r²SCAN predicts that an isolated sheet of aluminum iodide (AlI3) (+1% in-plane biaxial strain) has an ionization potential of 6.6 eV.
PBEsol gives a sheet of WMoSe4 (on the lattice of WMoS4) an ionization potential of 5.1 eV.
PBE gives a sheet of WMoTe4 an ionization potential of 4.7 eV.
PBEsol gives a sheet of GeTe an ionization potential of 4.1 eV.
LDA predicts that a sheet of Ge2SSe has an ionization potential of 4.5 eV.
PBEsol gives an isolated sheet of molybdenum diselenide (MoSe2) (in the MoS2 lattice) an ionization potential of 5.2 eV.
LDA gives an isolated sheet of calcium chloride (CaCl2) an ionization potential of 8.4 eV.
PBEsol predicts that an isolated sheet of titanium diselenide (TiSe2) (in the SnSe2 lattice) has an ionization potential of 5.7 eV.